Computed values

Formula; System; Method; Remark; Change in the same atom's Si 2p binding energy on introducing the defect [eV]
SiO2-on-silicon system with (001) substrate orientation; "Si atom (bonded to 1 Br at 2.22 Å and 3 Si at 2.32 to 2.40 Å; bonded to the added Br; 0.9 Å into the Si from the interface) at a Si dangling bond (backed by three Si, a model of the Pb1 centre) with added Br (charge 0; at the interface) in a stack"; HSE06 ΔSCF; "atoms' shifts narrowly missed their lab check; one small model of the interface; the frozen core made Si's shifts 12% too large in test molecules"; 0.60